When Hf₂RuZn in P4/mmm is calculated with rMS-RPBEl (remark: doubtful: it includes the strain energy of another functional's geometry), the formation enthalpy is -0.50 eV atom⁻¹.
We ran r2SCAN on ZrIrP in Pnma and found that its formation enthalpy is -1.26 eV atom⁻¹.
When RhSn4 in P4/nbm is calculated with HSE06 (remark: doubtful: it includes the strain energy of another functional's geometry), the formation enthalpy is -0.30 eV atom⁻¹.
We ran HSE06 on Hg₂NCl in P6₃/mmc and found that its formation enthalpy is 0.10 eV atom⁻¹.